Calculated properties

r²SCAN predicts that H6 Ru1 Sr2(110) (Fm-3m) (10.6 Å thin film) has a CBM depth below vacuum of 1.73 eV.
HSE06 gives ordered Ga0.2Al0.8As(100) (I-4m2) (4.0 Å thin film) a calculated minimum direct energy gap of 2.726 eV.
rVV10 predicts that a sheet of TeSe2 (C2/m) (4 layers) has a harmonic average of the effective mass of holes over crystal directions of 0.160 m₀.
PBEsol predicts that a neutral cerium interstitial (Ce_i) in ceria (cerium(IV) oxide) (Fm-3m) (24-atom supercell, O-rich conditions) has an E_f of 13.09 eV.
PBEsol predicts that P1 Sr2 (R-3m) has an average DOS within approximately ±0.2 eV of the Fermi level of 0.548 states/eV per atom and an avg. Fermi velocity v_F of 3.250 10⁵ m/s.
r²SCAN predicts that Al5 Mn1 Pd4(110) (P4/mmm) (6.4 Å thin film) has a magnetization M of 0.38 μB per atom.
r²SCAN predicts that Cd1 Pb1 Se4 Sn2 (Pmmm) has an E_f of -0.53 eV per atom.
mBEEF gives Ag2 Ba1(11-20) (P6/mmm) (7.2 Å thin film) an average DOS within approximately ±0.2 eV of the Fermi level of 0.383 states/eV per atom.